DFT results

According to vdW-DF-cx, Cu2Ba2SSe2 (C2/m) has an E_form of -1.29 eV atom⁻¹.

According to r2SCAN, GaCuMg2Sr (I4mm) (in the unit cell of SrMg2AuGa) has a N(E) within ~0.2 eV of EF of 0.659 states/eV per atom, a direction-averaged Drude plasma frequency of 5.723 eV, a ħω_p,ab of 5.554 eV, a ħω_p,c of 6.047 eV, a direction-averaged resistivity scaling figure of merit (ρ0λ) of 10.63 10⁻¹⁶ Ω m² and a ρλ perpendicular to the c-axis of 10.28 10⁻¹⁶ Ω m².